Simulation summary

Formula; Symmetry; Method; Result
La₂Sc₃Si₄; Pnma, no. 62; DFT-r2SCAN; "mean Bader charge on lanthanum atoms 1.32 e; mean Bader charge on scandium atoms 1.48 e; mean Bader charge on silicon atoms -1.77 e"
K2FePu3O12; C2/m; DFT-r2SCAN; "NN Pu–O separation 1.88 Å; NN Fe–O separation 1.90 Å; NN K–O separation 2.83 Å"
U₃Au₃Sn₄; I4̄3d, no. 220; DFT-r2SCAN; net magnetization 0.00 μB per atom
Sr₂LaIn₂Sb₄; C2/m, no. 12; r2SCAN+rVV10; "imaginary dielectric function ε2 (interband only) at 3 eV 15; imaginary dielectric function ε2 (interband only) at 5 eV 8.0"
Rb₂CdHf₃O₈; R3m, no. 160; DFT-r2SCAN; "electron occupation of the 2p subshell per oxygen atom 5.0; band center ε_2p − E_VBM of occupied O states -1.97 eV"
NbBr3F6; P-1; r2SCAN+rVV10; "electron occupation of the 4d subshell per niobium atom 2.2; band center ε_4d − E_VBM of occupied Nb states -5.18 eV; electron occupation of the 4p subshell per bromine atom 4.6; band center ε_4p − E_VBM of occupied Br states -2.39 eV; electron occupation of the 2p subshell per fluorine atom 5.5; band center ε_2p − E_VBM of occupied F states -3.66 eV"
Fe₃Co₅; Fmmm, no. 69; DFT-r2SCAN; "Fe 3d partial density of states at the Fermi level per eV per Fe atom 0.40; Co 3d partial density of states at the Fermi level per eV per Co atom 0.53"
La8YMg2; C2/m; DFT-r2SCAN; bulk elastic modulus 27 GPa
SrBi2Ta2O9; Aea2; DFT-r2SCAN; "conduction-band effective mass along c 0.33 m_0; electron mass parallel to the a-axis 0.35 m_0"
LaSc₂NiRh₂Sn₃; Amm2, no. 38; DFT-r2SCAN; cell volume per atom 19.8 Å³ per atom
BaAu3Si2; C2/m; DFT-r2SCAN; "mean Ba Bader volume 26.6 Å3; mean Au Bader volume 26.9 Å3; mean Si Bader volume 13.9 Å3"
Cs2CeW3O12; R-3m; DFT-r2SCAN; "energy above the convex hull 49 meV/atom; E_coh 6.09 eV per atom; D_calc 6.39 g/cm³; formation enthalpy with spin-orbit coupling -2.565 eV per atom"
TbPtGa; Pnma; DFT-r2SCAN; "principal EFG component Vzz at the Ga site 7.84 ×10²¹ V/m²; η of the EFG at Ga 0.14; magnitude of CQ(Ga) 32.4 MHz; highest ν_NQR(Ga) 16.3 MHz"
Mg₃Rh₂Pd; P4/mmm, no. 123; DFT-r2SCAN; formation energy -0.58 eV per atom
Tl2NpPuS4; P2/m; r2SCAN+rVV10; formation energy -1.51 eV per atom
Y₃Al; Immm, no. 71; DFT-r2SCAN; "CIELAB lightness L* 78; a* -1; yellowness (b*) -1; colour coordinate C* (CIELAB) 1"